B4PAsSb2 (space group R3m), (11-20) surface, 3.5 Å film; DFT-PBEsol; ionization energy: 5.30 eV
GaAl2BP4 (space group P3m1), (11-20) surface, 7.4 Å film; DFT-HSE06; ionization energy: 5.83 eV
In5GaTeSe5, neutral antisite tellurium on the selenium sublattice (site 2 of 5) in a sheet, 36-atom cell; HSE12; ionization energy: 6.37 eV
GaAlBi2 (space group I-42d), (110) surface, 4.5 Å film; DFT-HSE06; ionization energy: 4.83 eV
Ca3N2 (space group P-3m1), (11-20) surface, 7.7 Å film; HSEsol; ionization energy: 3.18 eV
KGeNO (space group Pca21), (100) surface, 14.4 Å film; DFT-r2SCAN; ionization energy: 4.96 eV
SrSn2Se3, (010) slab, about 11 Å thick (on the ordered crystal's own axes), with S for the outermost Se; mTASK; ionization energy: 4.06 eV
YMoO3 (space group Pnma), (100) surface, 5.9 Å film; DFT-PBEsol (remark: not the ground state; doubtful); ionization energy: 3.92 eV
Zn3SSe2 (space group Cc), (010) surface, 11.8 Å film; DFT-r2SCAN; ionization energy: 6.02 eV
Cs2RuO2Cl4 (space group I4/mmm), (100) surface, 7.2 Å film; DFT-HSE06; ionization energy: 7.56 eV
Hf2S3Se (space group P-3m1), sheet, 2 layers; DFT (LDA); ionization energy: 6.25 eV
Y2ScAlO6 (space group P21/c), (010) surface, 5.5 Å film; WC; ionization energy: 5.63 eV
MgSb2F8, neutral vacancy on the antimony sublattice in a sheet, 33-atom cell; DFT-HSE06 (remark: doubtful); ionization energy: 8.11 eV
RhTeBr (space group P21/m), two-dimensional (2D) nanosheet, 1 layer; HSE06+D3; ionization energy: 6.45 eV
InAlPSb (space group P3m1), (11-20) surface, 8.5 Å film; DFT-r2SCAN; ionization energy: 5.18 eV
CaBi2F8 (space group I4/mmm), (100) surface, 8.4 Å film; r2SCAN+SOC; ionization energy: 8.58 eV
Mg2ZnS2Se (space group Cmc21), (100) surface, 17.9 Å film; r2SCAN+D4; ionization energy: 6.19 eV
Pb3CdSSe3 (space group Imm2), sheet, 1 layer; DFT-HSE06 (remark: doubtful); ionization energy: 4.88 eV
GaO (space group Immm), (010) surface, 9.9 Å film; HISS; ionization energy: 6.16 eV
In8Te2Se3S3 (space group Cm), two-dimensional (2D) nanosheet, 2 layers; rVV10 (remark: doubtful); ionization energy: 5.39 eV
stannite Cu2HgSiTe4 (space group I-42m), (100) surface, 15.2 Å film; DFT (LDA); ionization energy: 4.59 eV
CuC4N2H4Cl2, sheet; PBEsol+SOC; ionization energy: 5.39 eV
KCrS2 (space group P-3m1), (10-10) surface, 9.3 Å film; HSE12; ionization energy: 5.15 eV
LiAuH2 (space group R-3m), (11-20) surface, 7.8 Å film; DFT-PBEsol; ionization energy: 4.61 eV
In3SeF7, two-dimensional (2D) nanosheet; HISS (remark: doubtful); ionization energy: 8.72 eV
ordered CdS0.5Se0.5 (space group I41/amd), (110) surface, 7.8 Å film; DFT-r2SCAN; ionization energy: 5.31 eV
Sc3BiS6 (space group P21/m), (010) surface, 3.8 Å film; r2SCAN+rVV10; ionization energy: 6.52 eV
SnHg3Se4 (space group Pmn21), (110) surface, 11.4 Å film; SCAN+rVV10; ionization energy: 4.89 eV
Ba2Sn3O8 (space group C2/m), (110) surface, 5.7 Å film; DFT-HSE06; ionization energy: 5.81 eV
RbKC2 (space group Pnma), (010) surface, 14.3 Å film; DFT-r2SCAN; ionization energy: 3.69 eV
NaTl2AlF6 (space group Fm-3m), (110) surface, 8.8 Å film; DFT-r2SCAN; ionization energy: 7.03 eV
BaCa2Br6 (space group P-31m), (11-20) surface, 14.7 Å film; HSEsol; ionization energy: 7.81 eV